Simulation summary

r2SCAN meta-GGA gives a Ga atom (bonded to 4 O; 2.92 Å from the defect) at interstitial H (charge +1; as a hydroxyl; nearest metals Ga at 2.5 Å, Ga at 2.6 Å, Zn at 2.6 Å, In at 2.7 Å and Ga at 2.9 Å) in low-density amorphous structure of InGaZnO<sub>4</sub> at 5.24 grams per cubic centimetre (remark: such values missed their lab check; a learned potential made the glass) a ⁷¹Ga NMR quadrupolar coupling parameter C_Q of 17.2 MHz and an asymmetry η<sub>Q</sub> of the quadrupole coupling tensor of 0.16.